{"compound": "Cu2ZnSiSSe3", "space_group": "Cm", "system": "-0.8% biaxial strain in the (001) plane", "method": "DFT (PBEsol)", "remark": "without LO-TO splitting", "highest optical phonon frequency at Γ [cm⁻¹]": 452}
{"compound": "Cd3ZnS3Te", "space_group": "Pm", "system": "biaxially strained by -0.5% in the (010) plane", "method": "DFT (PBEsol)", "remark": "without LO-TO splitting", "highest optical phonon frequency at Γ [cm⁻¹]": 304}
{"compound": "MgCdS2", "space_group": "R3m", "system": "-0.5% uniaxial deformation along [0001]", "method": "DFT (PBEsol)", "lowest optical-branch frequency at the BZ center (negative for an imaginary mode) [cm⁻¹]": 57.90, "lattice thermal conductivity (κxx + κyy + κzz)/3 at 300 K [W/m-K]": 11.87, "κ_lat ⊥ c at 300 K [W/m-K]": 13.37, "lattice thermal conductivity parallel to c (300 K) [W/m-K]": 8.869, "average lattice thermal conductivity of the isotopically pure crystal at 300 K [W/m-K]": 12.29}
{"compound": "LaRh2Zn3", "space_group": "P6/mmm", "system": "-1% uniaxial deformation along [1-100]", "method": "PET-MAD-S 1.6 (machine-learned potential)", "E_strain [meV per atom]": 0.283, "uniaxial stress (+ tensile, − compressive) [GPa]": -0.528}
{"compound": "B2AsSb", "space_group": "R3m", "system": "uniaxial strain ∥ [1-100]: +3%, transverse dimensions constant", "method": "DFT (r2SCAN)", "calculated smallest direct gap [eV]": 1.112}
{"compound": "AlB2P3", "space_group": "P3m1", "system": "4 GPa", "method": "PBE0-1/3", "mean atomic volume [Å³/atom]": 13.8}
{"compound": "CsLiCdO2", "space_group": "P3m1", "method": "vdW-DF-cx", "enthalpy of formation [eV atom⁻¹]": -1.48}
{"compound": "In2BNP2", "space_group": "Cm", "method": "rev-vdW-DF2", "electronic density of states near the Fermi level (within about 0.2 eV) [states/eV per atom]": 0.050}